Calculated properties

compound & system & method & remark & principal ¹³C hyperfine value (smallest in size) [MHz] & principal ¹³C hyperfine value (middle in size) [MHz] & principal ¹³C hyperfine value (largest in size) [MHz] & core-polarization part of the isotropic ¹³C hyperfine coupling [MHz] \\
\hline
4H-silicon carbide & magnesium–vacancy defect pair (Mg(Si)–V(Si)), 4H polytype, charge +1, spin 3/2, on the quasi-cubic site of Si and the quasi-cubic site of Si, about C1 symmetry, nucleus: C with 4 Si at 1.88 to 1.90 Å, 2.94 Å from the atom with the most spin & HSE06 & a state with opposed spins is lower; the ground state is unsure & 6.21 & 7.33 & 15.6 & -3.55 \\